Calculated properties

Calculations on the (11-20) surface of CrPtTe2 (P-3m1, no. 164) (8.3 Å film) with DFT-PBEsol yield a work function of 4.64 eV.